{"compound": "LiZn2AlS4", "space_group": "I-42m", "method": "r2SCAN meta-GGA", "remark": "without LO-TO splitting", "highest phonon wavenumber at q = 0 (without LO–TO splitting) [cm⁻¹]": 438}
{"compound": "RuSbAs", "space_group": "Pmn21", "system": "on the lattice of NiSbAs", "method": "r2SCAN meta-GGA", "remark": "without LO-TO splitting", "highest phonon wavenumber at q = 0 (without LO–TO splitting) [cm⁻¹]": 299}
{"compound": "Zr4CoAg", "space_group": "P4/mmm", "method": "HSE06 hybrid DFT", "remark": "without LO-TO splitting", "highest phonon wavenumber at q = 0 (without LO–TO splitting) [cm⁻¹]": 226}
{"compound": "SbS2", "space_group": "C2/m", "method": "r²SCAN+D3(BJ)", "remark": "without LO-TO splitting", "highest phonon wavenumber at q = 0 (without LO–TO splitting) [cm⁻¹]": 483}
{"compound": "AlSiSe", "space_group": "R-3m", "method": "r²SCAN+rVV10", "remark": "without LO-TO splitting", "highest phonon wavenumber at q = 0 (without LO–TO splitting) [cm⁻¹]": 504}
{"compound": "Ca2AuPd", "space_group": "P4/mmm", "method": "optPBE-vdW", "remark": "without LO-TO splitting", "highest phonon wavenumber at q = 0 (without LO–TO splitting) [cm⁻¹]": 199}
{"compound": "SbTe5", "space_group": "P2/m", "system": "(001)-plane biaxial strain: +1%", "method": "PET-OMAD-S (machine-learned potential)", "remark": "without LO-TO splitting", "highest phonon wavenumber at q = 0 (without LO–TO splitting) [cm⁻¹]": 135}
{"compound": "LiCuSc2S4", "space_group": "I-42m", "system": "fixed LiCuSc2Se4 cell", "method": "DFT (PBEsol)", "remark": "without LO-TO splitting", "highest phonon wavenumber at q = 0 (without LO–TO splitting) [cm⁻¹]": 300}
{"compound": "AlInN2", "space_group": "P-4m2", "system": "+2% uniaxial strain parallel to [100]", "method": "DFT (PBEsol)", "remark": "without LO-TO splitting", "highest phonon wavenumber at q = 0 (without LO–TO splitting) [cm⁻¹]": 622}
{"compound": "Sr2Hf3O8", "space_group": "C2/m", "system": "at 1.5 GPa", "method": "r2SCAN meta-GGA", "remark": "without LO-TO splitting", "highest phonon wavenumber at q = 0 (without LO–TO splitting) [cm⁻¹]": 669}
{"compound": "VPd2Cu", "space_group": "P4/mmm", "method": "PET-OMAD-S (machine-learned potential)", "remark": "without LO-TO splitting", "highest phonon wavenumber at q = 0 (without LO–TO splitting) [cm⁻¹]": 272}
{"compound": "NbRuIrCo", "space_group": "Pmmm", "method": "r2SCAN meta-GGA", "remark": "without LO-TO splitting", "highest phonon wavenumber at q = 0 (without LO–TO splitting) [cm⁻¹]": 207}
{"compound": "MoN2", "space_group": "Fd-3m", "method": "PET-OMAD-S (machine-learned potential)", "remark": "without LO-TO splitting", "highest phonon wavenumber at q = 0 (without LO–TO splitting) [cm⁻¹]": 1142}
{"compound": "HfNbCN", "space_group": "I41md", "method": "DFT (PBEsol)", "remark": "without LO-TO splitting", "highest phonon wavenumber at q = 0 (without LO–TO splitting) [cm⁻¹]": 638}
{"compound": "WMo3S8", "space_group": "P-6m2", "method": "DFT-LDA", "remark": "without LO-TO splitting", "highest phonon wavenumber at q = 0 (without LO–TO splitting) [cm⁻¹]": 475}
{"compound": "CaSc2ZrO6", "space_group": "R3", "method": "r2SCAN meta-GGA", "remark": "without LO-TO splitting", "highest phonon wavenumber at q = 0 (without LO–TO splitting) [cm⁻¹]": 660}
{"compound": "Nb5In", "space_group": "P4/mmm", "system": "(001)-plane biaxial strain: +2.4%", "method": "r2SCAN meta-GGA", "remark": "without LO-TO splitting", "highest phonon wavenumber at q = 0 (without LO–TO splitting) [cm⁻¹]": 223}
{"compound": "SrPtZn2Si", "space_group": "I4mm", "method": "PET-OMAD-S (machine-learned potential)", "remark": "without LO-TO splitting", "highest phonon wavenumber at q = 0 (without LO–TO splitting) [cm⁻¹]": 345}
{"compound": "K2HfTeO6", "space_group": "Fm-3m", "system": "+2.4% uniaxial strain along [001], other dimensions held", "method": "DFT (PBEsol)", "remark": "without LO-TO splitting", "highest phonon wavenumber at q = 0 (without LO–TO splitting) [cm⁻¹]": 801}
{"compound": "B19 TiPd", "space_group": "Pmma", "system": "+3.38% shear strain between [001] and [100]", "method": "r2SCAN meta-GGA", "remark": "without LO-TO splitting", "highest phonon wavenumber at q = 0 (without LO–TO splitting) [cm⁻¹]": 247}
{"compound": "GaAlIn2SbAs3", "space_group": "Pmm2", "method": "HSE06 hybrid DFT", "remark": "without LO-TO splitting", "highest phonon wavenumber at q = 0 (without LO–TO splitting) [cm⁻¹]": 337}
{"compound": "Nb2IrPt5", "space_group": "I4/mmm", "method": "r2SCAN meta-GGA", "remark": "without LO-TO splitting", "highest phonon wavenumber at q = 0 (without LO–TO splitting) [cm⁻¹]": 171}
{"compound": "Zr2AgAl", "space_group": "P4/mmm", "system": "+1.5% strain along [110], no Poisson relaxation", "method": "r2SCAN meta-GGA", "remark": "without LO-TO splitting", "highest phonon wavenumber at q = 0 (without LO–TO splitting) [cm⁻¹]": 295}
{"compound": "Cs2RbBr3", "space_group": "P-3m1", "method": "MACE-MPA-0 (machine-learned potential)", "remark": "without LO-TO splitting", "highest phonon wavenumber at q = 0 (without LO–TO splitting) [cm⁻¹]": 99}
{"compound": "Ti2WAl9", "space_group": "Fmmm", "method": "DFT (PBEsol)", "remark": "without LO-TO splitting", "highest phonon wavenumber at q = 0 (without LO–TO splitting) [cm⁻¹]": 392}
{"compound": "RhPt3Zn4", "space_group": "P4/mmm", "method": "HSEsol", "remark": "without LO-TO splitting", "highest phonon wavenumber at q = 0 (without LO–TO splitting) [cm⁻¹]": 240}
{"compound": "Ge2S3", "space_group": "R-3", "system": "+2% uniaxial strain parallel to [0001]", "method": "r²SCAN+rVV10", "remark": "without LO-TO splitting", "highest phonon wavenumber at q = 0 (without LO–TO splitting) [cm⁻¹]": 317}
{"compound": "HgZnCdSe3", "space_group": "Cc", "system": "+2% strain along [010], no Poisson relaxation", "method": "r2SCAN meta-GGA", "remark": "without LO-TO splitting", "highest phonon wavenumber at q = 0 (without LO–TO splitting) [cm⁻¹]": 199}
{"compound": "CdBe3S3Se", "space_group": "Pmm2", "system": "+3% uniaxial strain parallel to [100]", "method": "DFT (PBEsol)", "remark": "without LO-TO splitting", "highest phonon wavenumber at q = 0 (without LO–TO splitting) [cm⁻¹]": 596}
{"compound": "Cd3In3P3Se2S", "space_group": "Cm", "system": "at 0.5 GPa", "method": "DFT (PBEsol)", "remark": "without LO-TO splitting", "highest phonon wavenumber at q = 0 (without LO–TO splitting) [cm⁻¹]": 343}
{"compound": "β-BaHfP2O8", "system": "(0001)-plane biaxial strain: +1.5%", "method": "r2SCAN meta-GGA", "remark": "without LO-TO splitting", "highest phonon wavenumber at q = 0 (without LO–TO splitting) [cm⁻¹]": 1199}
{"compound": "double perovskite Sr2AlTaO6", "space_group": "Fm-3m", "system": "-1.2% uniaxial strain along [001]", "method": "BEEF-vdW", "remark": "without LO-TO splitting", "highest phonon wavenumber at q = 0 (without LO–TO splitting) [cm⁻¹]": 836}